Computed values

| Formula | Space group | Case | Functional | Result |
|---|---|---|---|---|
| AgZnGaTe3 | Cm | - | HSEsol | cell volume per atom 29.1 Å3/atom |
| Hf4SiC2 | Cmcm | - | r2SCAN | r2SCAN plasma frequency 3.50 eV; r2SCAN resistivity of a square wire of width 8 nm at room temperature 35.8 μΩ-cm; Ziman resistivity ρ_e-ph at T = 77 K (r²SCAN) 4.50 μΩ-cm; Drude relaxation time at room temperature (r2SCAN) 11.7 fs; temperature coefficient of the phonon-limited resistivity at room temperature in r2SCAN 0.408 % per K; maximum-to-minimum directional resistivity ratio 2.10 |
| chalcopyrite CuAlS2 | - | temperature: 300, mass of: Al, mass: 63.5 | Boltzmann equation in r²SCAN, with Al's mass set to 63.5 | off-diagonal share of the phonon thermal conductivity at room temperature from r2SCAN Boltzmann transport with one atomic species assigned a different mass 1.52 %; 4-phonon to total scattering rate ratio τ_4ph⁻¹/τ_tot⁻¹ for heat-carrying modes with one element's mass rescaled (phonon BTE, r2SCAN, 300 K) 14.0 %; mean free path Λ_50 at which the normalized cumulative κ_lat reaches 0.5 (r²SCAN BTE, one element's mass modified, T = 300 K) 202.8 nm; BTE-calculated LTC along the a axis at room temperature using r2SCAN with one element assigned a different mass 9.14 W m⁻¹ K⁻¹; b-axis lattice thermal conductivity at room temperature (BTE, r2SCAN) with the atomic mass of one element changed 9.14 W m⁻¹ K⁻¹; κ_ph ∥ c (300 K, phonon BTE, DFT-r2SCAN, modified mass for one element) 9.49 W m⁻¹ K⁻¹ |
| Na3BP2 | P21/c | - | r2SCAN | net magnetization 0.00 μB/atom |